Simulation summary

rVV10 run on C₁₀H₄F₃NO₂S in P2₁/c, #14, at 8 GPa finished: frequency of the lowest Γ-point optical mode (negative values denote imaginary frequencies) = 34.30 cm^-1
PBEsol run on Ag₇Al in P1̄, #2 finished: frequency of the lowest Γ-point optical mode (negative values denote imaginary frequencies) = 64.32 cm^-1
MACE-MPA-0+D3(BJ) (machine-learned potential) run on C3H5AuClN in P21/m, at 0.5 GPa finished: frequency of the lowest Γ-point optical mode (negative values denote imaginary frequencies) = 37.13 cm^-1
PBEsol run on Y₂SnC in P6₃/mmc, #194 finished: frequency of the lowest Γ-point optical mode (negative values denote imaginary frequencies) = 52.09 cm^-1
PET-OMAD-S (machine-learned potential) run on CaCu₂Al in P6₃/mmc, #194 finished: frequency of the lowest Γ-point optical mode (negative values denote imaginary frequencies) = 52.97 cm^-1
PET-MAD-S 1.6 (machine-learned potential) run on Ca2Sr2SiGe in P-4m2 finished: frequency of the lowest Γ-point optical mode (negative values denote imaginary frequencies) = 52.94 cm^-1
r2SCAN run on AlGaN₂ in R3̄m, #166 finished: frequency of the lowest Γ-point optical mode (negative values denote imaginary frequencies) = 191.4 cm^-1
PET-OMAD-S (machine-learned potential) run on NbCu₃ in Fm3̄m, #225 finished: frequency of the lowest Γ-point optical mode (negative values denote imaginary frequencies) = 166.4 cm^-1
BEEF-vdW run on C₁₂H₁₄MnN₄O₁₄ in P1̄, #2 finished: frequency of the lowest Γ-point optical mode (negative values denote imaginary frequencies) = 42.08 cm^-1
PET-OMat-S (machine-learned potential) run on Ag₂AuCu₅ in Amm2, #38 finished: frequency of the lowest Γ-point optical mode (negative values denote imaginary frequencies) = 60.52 cm^-1
HSE06 run on TaIrCu₄ in F4̄3m, #216 finished: frequency of the lowest Γ-point optical mode (negative values denote imaginary frequencies) = 89.52 cm^-1
SevenNet-0 (machine-learned potential) run on Fe₃Pd₃Ni₂ in Pmmm, #47 finished: frequency of the lowest Γ-point optical mode (negative values denote imaginary frequencies) = -29.10 cm^-1
PET-OMat-S (machine-learned potential) run on Yb₄SiSe₃ in I4/mmm, #139 finished: frequency of the lowest Γ-point optical mode (negative values denote imaginary frequencies) = 60.75 cm^-1
PBEsol run on BaAu₅ in P6/mmm, #191 finished: frequency of the lowest Γ-point optical mode (negative values denote imaginary frequencies) = 29.83 cm^-1
PBEsol run on Lu₂PN₂ in I4/mmm, #139 finished: frequency of the lowest Γ-point optical mode (negative values denote imaginary frequencies) = 76.59 cm^-1
PBEsol run on Pb3ZnSe2Te2 in Pmm2 finished: frequency of the lowest Γ-point optical mode (negative values denote imaginary frequencies) = 26.10 cm^-1